Crystal & Space group & Theory & Result \\
\hline
lanthanum yttrium carbide (LaYC₃) & I2₁3 & DFT-r2SCAN & closest C–C contact distance 1.32 angstrom; Y–C nearest-neighbor distance 2.60 angstrom; La–C nearest-neighbor distance 2.64 angstrom \\
LiBS₂O₈ & Pc & DFT-r2SCAN & electron effective mass at 12° from [10−1] 0.67 m₀; electron effective mass perpendicular to that direction 0.68 m₀ \\